First-principles data

| Crystal | Symmetry | System | Method | Shortest Al–As bond length at peak stress among bonds present in the unstrained crystal [Å] | Largest separation of initially neighbouring aluminum and arsenic atoms at the highest stress reached [Å] |
|---|---|---|---|---|---|
| AlAs | F-43m | under a constant hydrostatic pressure of 8 GPa, in shear on (111) along [11-2], other stresses relaxed, stress and strain counted from the hydrostatic state | r²SCAN | 2.38 | 2.42 |